First-principles data

Task: estimate the rev-vdW-DF2//r2SCAN+rVV10 result for a full inhibitor layer of (diethylamino)trimethylsilane (bound by SiMe3(NEt2) → SiC7H18N* + ½ H2) on clean (111) surface of copper (1.3 molecules per nm² in a 1.48 nm² surface cell) (remark: r2SCAN+rVV10 missed its lab check on layers' densities and losses; the full layer is unfavourable at 200 °C and 100 Pa; this layer may not form).
Answer: mean reaction energy, ΔE_rxn, per molecule 0.05 eV and reaction energy for returning the most weakly bound molecule to the layer 0.17 eV